With HSE06 ΔSCF on r2SCAN geometries, we obtain for an In atom (neighbours O at 2.07, 2.09, 2.18, 2.23 and 2.59 Å; H at 1.83 Å; nearest metal Ga at 3.11 Å; 1.83 Å from the defect) at interstitial H (charge -1; as H on metal; nearest metals In at 1.8 Å, Zn at 2.0 Å, In at 2.2 Å, In at 2.7 Å and Zn at 2.8 Å) in amorphous InGaZnO4 (remark: not checked against measurements; a learned potential made the glass; usually not the lowest form at this charge; without the cell's charged background, about 0.2 eV higher per unit of positive charge) an In 3d core-level binding energy shift relative to the In average in the defect-free film of -0.53 eV.